Crystal; Case; Theory; Remark; Result
Ga vacancy with added 3 H near the interface of Al2SiO5 on GaN(0001); d = 3.5 Å into GaN, interface 1: Ga-polar GaN(0001)/Al2SiO5; HISS; "one site in one model; includes a wider rearrangement of the stack; not checked against measurements"; energy required to remove 3 H as free atoms, with the charge staying at +1 12.85 eV
a Ga vacancy with added 3 H near the interface of amorphous SiO2 on amorphous InGaZnO4; 2.6 Å into the amorphous InGaZnO4 from interface 1; r²SCAN; "one site in one model; includes a wider rearrangement of the stack; not checked against measurements"; "energy required to remove 3 H as free atoms, with the charge staying at +1 12.78 eV; energy required to remove 3 H as free atoms, with the charge staying at 0 14.29 eV; Eb relative to 3 free H atoms (positive if bound), EF at midgap of a-InGaZnO4 13.59 eV; energy released on binding 3 free H atoms, for EF = E_CBM of amorphous InGaZnO4 11.32 eV"